Relaxed structures from a DFT study of these cases:
- an O vacancy with added S near the interface of amorphous ZrO2 on amorphous Al2O3
- an O vacancy near the interface of amorphous ZrO2 on amorphous Al2O3

They can include metastable forms and reference structures, such as a clean host or a free molecule. Learned potentials proposed many of the starting structures, and made any amorphous part.

A periodic cell (Al52O157SZr40, charge +4), relaxed in r2SCAN:
250
Lattice="11 0 0 0 11 0 0 0 23.5601" pbc="T T T"
Al 3.494 7.112 0.011
O 0.718 4.531 0.104
Zr 0.037 6.566 0.191
Zr 1.15 9.491 0.344
Zr 4.613 2.243 0.432
O 2.346 0.168 0.527
O 9.617 3.113 0.525
O 3.821 5.385 0.533
O 7.018 7.229 0.459
Zr 8.131 1.8 0.85
O 9.973 8.23 1.015
Zr 7.979 8.881 1.063
Zr 4.477 10.004 1.068
O 1.45 7.628 1.449
O 8.557 10.924 1.419
O 4.361 7.75 1.46
O 0.857 1.94 1.627
O 7.451 4.973 1.57
O 6.284 9.796 1.808
Zr 5.403 5.746 1.9
O 4.348 1.038 1.997
O 5.001 3.638 2.035
Zr 0.014 3.786 2.132
O 10.212 5.798 2.086
O 0.651 9.947 2.301
O 6.986 1.614 2.636
Zr 2.066 0.605 2.731
O 3.244 9.829 2.692
Zr 10.687 8.151 2.95
O 1.687 4.308 2.973
O 8.526 8.952 3.106
O 6.713 6.72 3.348
Zr 3.015 7.891 3.271
Zr 8.373 5.359 3.351
O 3.997 6.111 3.403
Zr 7.47 10.763 3.442
Zr 5.214 2.339 3.595
O 9.545 3.61 3.591
O 1.251 7.042 3.973
O 3.334 1.55 4.112
O 9.106 0.766 4.174
O 6.987 3.94 4.191
O 9.478 6.987 4.339
O 0.998 0.769 4.445
Zr 2.724 4.883 4.522
O 6.075 9.58 4.464
O 4.448 3.848 4.739
Zr 7.524 7.943 4.835
O 10.978 9.026 4.878
Zr 8.384 2.517 4.997
O 6.51 1.487 5.224
O 3.457 8.376 5.182
Zr 10.435 10.859 5.476
O 1.782 3.342 5.583
O 7.634 5.984 5.649
O 8.496 9.711 5.611
Zr 0.153 7.135 5.8
Zr 2.388 1.39 5.94
Zr 5.905 4.761 5.936
O 1.768 5.835 6.125
Zr 4.835 9.455 6.134
O 4.204 0.429 6.347
O 10.079 1.956 6.288
O 10.321 5.306 6.345
O 4.324 5.972 6.429
O 6.558 8.307 6.636
O 7.793 3.508 6.703
O 1.359 10.84 6.741
O 4.974 3.338 7.224
Zr 0.833 4.115 7.179
Zr 5.835 1.45 7.412
O 1.139 8.005 7.379
Zr 8.571 5.288 7.453
Zr 7.892 9.639 7.541
Zr 2.994 6.873 7.596
O 9.984 10.444 7.552
O 7.846 0.795 7.689
O 9.237 7.502 7.746
O 1.702 2.331 7.912
O 6.543 5.419 7.932
O 5.889 10.356 7.941
O 3.792 8.735 7.987
Zr 9.612 1.579 8.238
Zr 0.797 9.805 8.344
O 10.094 3.719 8.384
O 1.734 5.361 8.552
O 4.102 1.09 8.966
Zr 5.311 4.343 9.006
O 6.273 2.483 9.214
O 4.134 6.057 9.396
O 0.063 0.698 9.526
O 8.696 5.584 9.502
Zr 4.344 10.109 9.487
O 8.479 9.386 9.563
O 2.224 10.428 9.717
Zr 2.204 1.675 9.773
Zr 9.503 7.489 9.754
O 3.495 3.496 10.022
O 0.124 8.649 9.981
O 9.111 2.189 10.193
O 5.805 8.539 10.179
Zr 9.757 4.121 10.448
O 2.344 7.341 10.385
O 0.968 3.607 10.54
Zr 2.317 5.215 10.475
O 5.833 0.088 10.682
Zr 5.282 2.039 10.92
Zr 4.37 7.354 11.017
Zr 7.24 9.795 11.044
O 5.754 4.233 11.078
O 10.671 6.067 11.055
O 3.663 9.188 11.43
Zr 10.195 0.856 11.474
O 3.541 1.274 11.458
O 8.201 7.692 11.51
Zr 1.565 8.973 11.529
O 1.195 1.392 11.831
O 8.222 0.309 11.939
O 8.389 4.413 12.063
O 10.869 10.032 12.226
Al 1.072 3.159 12.29
O 3.494 5.966 12.262
O 10.331 2.95 12.404
Al 6.76 3.985 12.455
S 7.067 7.363 12.526
O 6.506 2.244 12.652
Al 0.004 6.269 12.784
Al 2.673 1.12 12.984
O 1.037 4.835 13
O 1.237 7.496 13.013
O 6.855 8.908 13.067
Al 7.935 1.304 13.445
O 2.038 10.364 13.351
O 2.322 2.853 13.523
Al 9.448 4.025 13.527
O 9.784 0.721 13.764
O 9.527 5.864 13.79
Al 2.79 6.574 13.833
O 4.114 0.611 13.962
O 6.579 4.826 14.007
Al 0.257 10.587 14.001
O 3.536 8.162 14.206
O 8.568 2.749 14.364
Al 7.783 6.063 14.39
Al 3.461 9.942 14.427
O 6.909 0.353 14.545
Al 1.58 4.013 14.767
Al 6.857 9.573 14.826
O 4.352 5.957 14.887
O 0.863 1.128 14.973
Al 5.372 1.157 15.026
Al 10.218 1.986 15.004
O 10.719 3.83 15.102
O 1.863 5.766 15.236
O 6.789 7.416 15.195
Al 5.364 4.627 15.333
Al 4.832 7.626 15.375
O 5.18 9.522 15.354
O 10.761 9.645 15.388
O 5.22 2.88 15.533
O 8.249 5.463 16.042
O 8.176 9.334 15.952
O 2.873 10.549 15.985
Al 2.112 1.176 16.233
O 2.224 3.097 16.166
O 9.902 7.176 16.445
O 9.684 1.282 16.49
Al 10.038 5.096 16.495
Al 8.18 7.596 16.463
Al 0.03 8.52 16.702
Al 9.284 10.549 16.661
O 5.09 0.753 16.791
Al 1.943 6.13 16.992
O 4.34 7.863 17.043
O 5.804 4.954 17.074
Al 4.288 10.091 17.138
Al 5.381 2.399 17.323
O 1.546 7.839 17.37
Al 7.542 4.545 17.488
O 0.426 5.39 17.549
O 9.283 3.857 17.626
O 7.056 2.775 17.65
Al 8.654 1.962 17.758
O 10.337 9.749 17.843
O 8.074 0.199 17.89
O 2.463 1.464 17.92
Al 2.472 3.301 17.945
O 7.295 7.355 17.917
O 3.071 5.182 17.956
Al 5.603 7.851 18.25
O 5.647 9.614 18.325
O 3.002 10.038 18.444
O 4.295 3.161 18.522
Al 4.778 5.024 18.584
Al 2.149 8.612 18.88
Al 7.097 10.319 19.026
O 1.134 3.554 19.134
O 7.792 5.151 19.165
O 9.202 2.104 19.421
Al 0.236 5.113 19.352
O 5.195 6.592 19.38
Al 2.664 0.482 19.483
Al 8.112 6.972 19.52
Al 10.685 10.391 19.468
O 9.848 6.81 19.66
O 0.854 0.634 19.758
Al 8.797 3.829 19.83
O 7.824 8.909 19.801
O 0.695 8.999 19.831
O 1.225 6.301 20.185
O 3.071 7.974 20.219
O 6.724 0.514 20.326
O 2.723 2.031 20.445
Al 0.959 2.302 20.386
O 5.346 4.41 20.351
Al 3.948 3.238 20.61
Al 0.063 7.591 20.638
O 9.458 10.82 20.625
O 10.257 4.316 20.692
Al 8.303 1.317 20.775
O 3.741 10.693 20.801
O 7.862 3.085 21.128
Al 5.718 6.044 21.135
Al 2.761 6.369 21.069
O 7.254 6.949 21.128
O 2.997 4.576 21.362
Al 3.962 8.963 21.4
Al 5.293 0.317 21.467
Al 7.25 8.681 21.452
O 5.035 2.25 21.624
O 5.673 9.388 21.66
Al 6.371 3.437 21.883
O 4.384 6.955 21.944
O 0.394 2.438 22.075
O 0.108 8.098 22.328
Al 9.502 10.634 22.379
O 8.455 1.029 22.537
O 6.37 5.06 22.55
Al 10.316 3.879 22.557
O 8.383 9.294 22.631
O 2.016 6.415 22.745
O 9.397 5.516 22.917
Al 2.496 4.565 23.14
O 3.158 8.912 23.075
O 0.066 10.976 23.066
O 5.127 0.351 23.242
O 2.741 2.787 23.418
Al 1.252 1.54 23.455
O 6.562 2.705 23.541
Al 7.727 5.699 23.495

A periodic cell (Al52O157SZr40, charge +4), relaxed in r2SCAN:
250
Lattice="11 0 0 0 11 0 0 0 23.5601" pbc="T T T"
O 6.559 2.677 -0.002
Al 3.404 7.111 0.031
O 0.686 4.513 0.135
Zr 10.991 6.553 0.174
Zr 4.599 2.233 0.435
Zr 1.091 9.459 0.359
O 9.598 3.078 0.529
O 6.965 7.222 0.507
O 2.304 0.134 0.565
O 3.761 5.392 0.556
Zr 8.121 1.764 0.858
O 9.966 8.234 1.021
Zr 7.957 8.877 1.07
Zr 4.435 9.987 1.081
O 1.45 7.588 1.437
O 8.534 10.892 1.434
O 4.313 7.754 1.463
O 0.831 1.925 1.648
O 7.413 4.969 1.567
O 6.252 9.796 1.812
Zr 5.361 5.765 1.89
O 4.334 1.032 2
O 4.975 3.639 2.031
Zr 10.986 3.777 2.135
O 10.172 5.806 2.106
O 0.643 9.884 2.345
Zr 2.029 0.574 2.745
O 6.979 1.601 2.66
O 3.248 9.822 2.75
O 1.648 4.314 2.982
Zr 10.637 8.085 2.974
O 8.468 8.905 3.116
Zr 8.31 5.32 3.341
Zr 2.946 7.884 3.288
O 3.944 6.116 3.407
O 6.657 6.682 3.374
Zr 7.413 10.72 3.467
Zr 5.181 2.338 3.577
O 9.483 3.574 3.563
O 1.193 7.048 3.989
O 9.078 0.727 4.137
O 3.307 1.519 4.116
O 6.921 3.9 4.209
O 0.951 0.756 4.447
O 9.39 6.938 4.363
Zr 2.671 4.903 4.536
O 5.997 9.497 4.46
O 4.382 3.817 4.752
Zr 7.468 7.893 4.859
O 10.88 8.976 4.915
Zr 8.331 2.467 4.95
O 6.462 1.399 5.2
O 3.373 8.308 5.271
Zr 10.385 10.835 5.463
O 1.732 3.331 5.556
O 8.398 9.73 5.589
O 7.511 5.934 5.701
Zr 2.355 1.387 5.926
Zr 10.993 7.122 5.888
Zr 5.807 4.698 5.99
O 1.65 5.84 6.119
Zr 4.79 9.413 6.12
O 10.01 1.915 6.25
O 10.214 5.189 6.266
O 4.16 0.382 6.358
O 4.218 5.904 6.423
O 7.688 3.392 6.702
O 6.506 8.276 6.666
O 1.332 10.822 6.712
Zr 0.736 4.071 7.13
O 4.888 3.248 7.267
Zr 5.807 1.413 7.363
Zr 8.482 5.173 7.409
O 9.316 7.465 7.495
O 1.04 8.023 7.463
Zr 7.839 9.636 7.539
Zr 2.904 6.873 7.558
O 9.944 10.418 7.563
O 7.787 0.741 7.677
O 1.661 2.307 7.883
O 6.454 5.266 8.029
O 5.83 10.313 7.953
O 3.767 8.697 8.059
Zr 9.553 1.553 8.217
O 10.045 3.625 8.349
Zr 0.799 9.892 8.36
O 1.496 5.438 8.5
O 4.112 1.093 8.955
Zr 5.156 4.204 9.111
O 6.26 2.386 9.254
O 4.006 6.061 9.345
O 8.864 5.61 9.355
Zr 4.258 10.175 9.421
O 0.035 0.75 9.504
Zr 9.717 7.455 9.502
O 8.36 9.149 9.517
O 2.208 10.52 9.736
Zr 2.23 1.818 9.783
O 3.229 3.655 9.827
O 8.98 2.131 10.136
O 0.063 8.839 10.064
O 2.167 7.428 10.329
Zr 2.01 5.283 10.401
Zr 9.708 4.037 10.461
O 0.856 3.581 10.58
O 5.906 10.652 10.721
O 6.139 7.849 10.878
Zr 5.652 1.705 11.011
O 10.841 6.01 10.967
Zr 4.102 7.279 10.977
O 5.607 3.99 11.165
S 7.137 6.563 11.24
O 8.503 7.419 11.302
O 3.696 9.192 11.316
Zr 7.495 9.576 11.308
Zr 10.223 0.919 11.439
O 3.737 1.49 11.432
Zr 1.51 9.063 11.576
O 1.3 1.421 11.776
O 8.317 4.575 11.798
O 8.25 0.291 11.949
O 3.3 5.959 12.19
O 10.195 2.791 12.288
O 10.885 10.111 12.323
Al 0.922 3.159 12.367
Al 6.819 3.992 12.411
O 6.703 2.257 12.723
Al 10.886 6.266 12.75
Al 2.784 1.239 12.923
O 1.166 7.505 12.985
O 0.84 4.816 13.129
O 7.346 8.758 13.223
O 2.103 10.483 13.363
Al 8.097 1.352 13.512
Al 7.573 6.906 13.54
O 2.246 2.889 13.551
O 9.291 6.204 13.692
Al 2.754 6.628 13.8
O 4.257 0.665 13.87
O 9.794 0.78 13.859
O 6.95 4.952 13.947
O 3.53 8.214 14.136
Al 0.293 10.7 14.066
Al 3.548 10.017 14.399
O 8.593 2.831 14.486
Al 8.794 4.568 14.46
O 7.005 0.389 14.558
O 4.526 5.972 14.592
Al 1.547 4.112 14.816
Al 6.949 9.61 14.777
Al 5.493 1.28 14.94
O 0.828 1.226 15.065
Al 10.204 2.121 15.079
O 6.796 7.292 15.132
Al 5.621 4.79 15.237
Al 4.879 7.622 15.249
O 10.678 4.003 15.338
O 2.033 5.831 15.252
O 5.235 9.498 15.313
O 5.414 3.02 15.374
O 10.801 9.689 15.422
O 8.226 9.238 15.923
O 2.98 10.724 15.933
O 8.452 5.287 16.092
Al 2.14 1.311 16.239
O 2.279 3.178 16.179
Al 8.218 7.453 16.319
O 9.647 1.282 16.528
O 9.982 7.159 16.472
Al 9.337 10.483 16.59
O 5.216 0.938 16.727
Al 10.249 5.293 16.713
Al 0.086 8.53 16.727
O 4.333 7.471 16.911
Al 2.269 6.275 17.014
O 5.899 4.899 17.062
Al 4.32 10.383 17.132
Al 5.537 2.642 17.192
O 1.65 7.955 17.346
O 7.278 2.876 17.542
Al 7.673 4.672 17.599
O 0.737 5.533 17.565
O 8.015 0.046 17.841
Al 8.547 1.71 17.809
O 7.335 7.228 17.81
O 10.356 9.755 17.85
O 2.529 1.515 17.926
Al 2.557 3.371 17.966
O 3.201 5.187 18.054
Al 5.602 7.761 18.093
O 5.604 9.545 18.14
O 9.591 4.391 18.151
O 3.042 10.101 18.411
O 4.427 3.16 18.48
Al 4.891 5.015 18.636
Al 2.167 8.687 18.889
Al 6.998 10.241 18.99
O 1.17 3.548 19.118
Al 0.181 5.053 19.265
O 7.617 5.123 19.32
O 9.143 2.091 19.382
O 5.298 6.629 19.381
Al 2.662 0.525 19.483
Al 8.009 6.954 19.549
Al 10.696 10.4 19.471
O 0.847 0.665 19.748
O 9.741 6.874 19.688
Al 8.829 3.861 19.848
O 7.648 8.83 19.776
O 0.704 9.01 19.846
O 1.133 6.26 20.2
O 3.055 7.94 20.186
O 6.676 0.471 20.28
Al 0.964 2.341 20.402
O 5.28 4.44 20.404
O 2.732 2.044 20.456
Al 0.017 7.581 20.619
O 9.419 10.786 20.594
Al 3.935 3.253 20.665
Al 8.258 1.298 20.765
O 10.292 4.253 20.761
O 3.703 10.668 20.795
O 7.852 3.063 21.124
Al 2.678 6.336 21.055
Al 5.689 6.058 21.177
O 7.246 6.931 21.241
O 2.939 4.556 21.397
Al 3.923 8.92 21.409
Al 5.251 0.296 21.47
Al 7.193 8.666 21.475
O 5.039 2.24 21.633
O 5.624 9.381 21.686
Al 6.378 3.425 21.908
O 4.322 6.953 21.952
O 0.406 2.4 22.102
O 0.066 8.094 22.322
Al 9.477 10.605 22.356
O 8.415 0.99 22.525
Al 10.31 3.846 22.571
O 6.314 5.04 22.59
O 8.35 9.276 22.627
O 1.955 6.397 22.739
O 9.363 5.496 22.941
O 3.096 8.903 23.075
O 0.023 10.953 23.079
O 5.071 0.335 23.244
Al 2.456 4.551 23.164
O 2.725 2.77 23.443
Al 1.234 1.515 23.479
Al 7.686 5.713 23.487

A periodic cell (Al52O157SZr40, charge +3, net moment 1 μB), relaxed in r2SCAN:
250
Lattice="11 0 0 0 11 0 0 0 23.5601" pbc="T T T"
O 0.687 4.497 0.132
Zr 10.996 6.544 0.144
Al 3.261 7.125 0.09
Zr 4.602 2.225 0.407
Zr 1.094 9.445 0.355
O 9.594 3.079 0.518
O 7.022 7.243 0.508
O 2.301 0.128 0.576
O 3.707 5.398 0.555
Zr 8.121 1.765 0.838
O 10.057 8.267 1.021
Zr 8.002 8.899 1.062
Zr 4.46 9.968 1.062
O 1.631 7.534 1.303
O 4.345 7.761 1.429
O 8.572 10.906 1.449
O 7.42 4.969 1.543
O 0.833 1.917 1.651
Zr 5.338 5.778 1.844
O 6.29 9.804 1.784
O 4.344 1.037 1.984
O 4.983 3.645 2
Zr 0.005 3.776 2.127
O 10.19 5.842 2.092
O 0.73 9.79 2.378
O 6.976 1.594 2.635
Zr 2.06 0.566 2.741
O 3.313 9.835 2.752
O 1.636 4.312 3.014
Zr 10.606 8.051 3.01
O 8.487 8.892 3.108
Zr 2.93 7.894 3.249
Zr 8.295 5.306 3.312
O 3.927 6.122 3.365
O 6.648 6.659 3.369
Zr 5.179 2.349 3.548
O 9.492 3.574 3.542
Zr 7.425 10.73 3.469
O 1.185 7.052 3.939
O 3.278 1.578 4.08
O 9.084 0.737 4.157
O 6.946 3.909 4.21
O 9.361 6.911 4.374
O 6.001 9.479 4.432
O 0.965 0.723 4.45
Zr 2.688 4.925 4.55
O 4.411 3.84 4.721
Zr 7.447 7.882 4.848
O 10.846 8.951 4.946
Zr 8.347 2.493 4.967
O 6.479 1.402 5.167
O 3.354 8.287 5.233
Zr 10.384 10.824 5.472
O 1.788 3.33 5.577
O 8.385 9.719 5.573
O 7.46 5.96 5.762
Zr 2.354 1.37 5.925
Zr 10.934 7.098 5.941
Zr 5.801 4.692 6.01
O 1.601 5.835 6.106
Zr 4.769 9.377 6.08
O 4.17 0.344 6.185
O 10.158 5.13 6.237
O 10.026 1.942 6.271
O 4.178 5.883 6.392
O 7.691 3.406 6.704
O 6.492 8.271 6.652
O 1.315 10.82 6.728
Zr 0.691 4.054 7.096
O 4.85 3.207 7.239
Zr 5.755 1.373 7.287
O 1.083 8.036 7.418
Zr 8.458 5.219 7.462
O 9.381 7.356 7.519
Zr 7.788 9.662 7.521
Zr 2.87 6.841 7.573
O 9.905 10.419 7.559
O 7.764 0.76 7.651
O 1.523 2.289 7.871
O 5.78 10.326 7.876
O 6.418 5.188 8.074
O 3.801 8.642 8.084
Zr 9.521 1.57 8.223
O 9.994 3.668 8.386
Zr 0.745 9.855 8.356
O 1.467 5.394 8.482
O 3.877 1.006 8.688
Zr 5.121 4.079 9.131
O 6.134 2.218 9.245
O 3.982 5.953 9.305
O 8.256 9.041 9.426
Zr 4.22 10.184 9.4
O 10.958 0.732 9.524
O 8.757 5.626 9.456
Zr 9.616 7.462 9.643
Zr 2.187 1.762 9.717
O 3.195 3.575 9.841
O 2.138 10.454 9.761
O 0.061 8.785 10.027
O 8.919 2.163 10.155
O 2.163 7.371 10.273
Zr 2.015 5.24 10.387
O 0.82 3.564 10.543
Zr 9.706 4.029 10.452
O 5.954 10.577 10.551
Zr 4.147 7.226 10.891
O 10.806 5.947 11.03
O 6.219 7.731 11.008
Zr 5.79 1.561 11.08
O 5.591 3.853 11.15
O 3.829 1.294 11.321
O 3.698 9.133 11.264
Zr 7.548 9.526 11.333
Zr 10.2 0.936 11.476
Zr 1.535 9.037 11.524
O 8.823 7.771 11.573
O 1.337 1.419 11.733
O 8.159 4.708 11.766
O 8.212 0.319 11.94
O 3.295 5.944 12.137
O 10.214 2.849 12.285
Al 0.98 3.121 12.344
O 10.925 10.142 12.279
Al 6.721 3.967 12.45
Al 8.304 6.344 12.395
S 6.173 7.13 12.568
O 6.741 2.238 12.778
Al 0.078 6.199 12.788
Al 2.858 1.183 12.855
O 1.25 7.497 12.976
O 1.02 4.763 13.102
O 6.795 9.201 13.149
O 2.132 10.47 13.336
O 2.317 2.809 13.527
Al 8.075 1.289 13.605
O 9.493 5.949 13.634
O 9.815 0.776 13.828
Al 2.835 6.596 13.794
O 4.301 0.635 13.859
O 6.921 4.767 14.024
Al 0.331 10.701 14.046
O 3.538 8.204 14.194
Al 3.536 10.011 14.431
O 8.618 2.78 14.541
Al 8.72 4.513 14.524
O 4.504 5.921 14.637
O 7.008 0.375 14.707
Al 1.601 4.084 14.806
Al 6.827 9.516 14.898
Al 5.471 1.222 15.028
O 0.831 1.236 15.055
Al 10.232 2.118 15.091
O 2.042 5.822 15.242
O 6.649 7.548 15.226
Al 5.595 4.725 15.263
Al 4.85 7.598 15.306
O 5.349 2.968 15.446
O 10.725 3.976 15.35
O 10.84 9.688 15.393
O 5.101 9.58 15.494
O 8.273 9.24 15.88
O 2.938 10.764 15.932
O 8.434 5.311 16.09
Al 2.132 1.324 16.241
O 2.314 3.176 16.178
Al 8.172 7.436 16.225
O 9.973 7.147 16.404
O 9.665 1.266 16.535
Al 9.339 10.475 16.569
Al 10.276 5.304 16.684
Al 0.078 8.512 16.687
O 5.197 0.924 16.827
Al 2.318 6.287 17.006
O 4.256 7.395 16.96
O 5.888 4.881 17.089
Al 4.319 10.344 17.109
Al 5.528 2.622 17.253
O 1.636 7.952 17.331
O 0.761 5.533 17.548
O 7.28 2.88 17.555
Al 7.675 4.694 17.608
O 8.013 0.03 17.838
Al 8.541 1.696 17.796
O 7.358 7.194 17.795
O 10.358 9.738 17.825
O 2.504 1.531 17.935
Al 2.536 3.377 17.97
O 9.599 4.409 18.134
O 3.205 5.16 18.073
Al 5.609 7.717 18.069
O 5.599 9.493 18.159
O 3.035 10.096 18.392
O 4.423 3.145 18.562
Al 4.896 5.01 18.661
Al 2.167 8.679 18.866
Al 6.995 10.211 18.978
O 1.154 3.541 19.121
Al 0.176 5.056 19.24
O 7.627 5.115 19.332
O 9.139 2.088 19.37
O 5.313 6.618 19.393
Al 10.696 10.387 19.441
Al 2.661 0.511 19.471
Al 8.015 6.946 19.541
O 0.843 0.651 19.741
O 9.748 6.863 19.686
Al 8.834 3.854 19.841
O 7.663 8.813 19.781
O 0.709 9.006 19.832
O 1.144 6.257 20.161
O 3.063 7.928 20.158
O 6.681 0.449 20.271
Al 0.968 2.324 20.396
O 5.319 4.435 20.434
O 2.728 2.017 20.469
Al 3.956 3.221 20.604
Al 0.033 7.572 20.599
O 9.425 10.784 20.571
Al 8.253 1.292 20.751
O 10.29 4.253 20.756
O 3.715 10.642 20.776
Al 2.692 6.32 21.02
O 7.855 3.059 21.123
Al 5.676 6.07 21.203
O 7.253 6.918 21.257
O 2.963 4.532 21.354
Al 3.931 8.885 21.402
Al 5.252 0.279 21.452
Al 7.207 8.656 21.478
O 5.048 2.222 21.606
O 5.634 9.363 21.699
Al 6.365 3.442 21.88
O 4.292 6.953 21.959
O 0.403 2.391 22.097
O 0.067 8.088 22.303
Al 9.501 10.605 22.326
O 8.425 0.978 22.513
Al 10.31 3.835 22.558
O 6.294 5.046 22.622
O 8.381 9.274 22.617
O 1.917 6.349 22.666
O 9.37 5.496 22.929
Al 2.453 4.536 23.117
O 3.074 8.914 23.053
O 0.035 10.95 23.073
O 5.07 0.329 23.228
O 2.723 2.76 23.427
Al 1.236 1.508 23.477
O 6.558 2.671 23.531
Al 7.694 5.724 23.467
